AcIrSi (I41md), (110) surface by r2SCAN meta-GGA -> vacuum work function 3.24 eV
(10-11)-oriented Ba2Sb surface (P6_3/mmc, No. 194) by r2SCAN+rVV10 -> vacuum work function 2.47 eV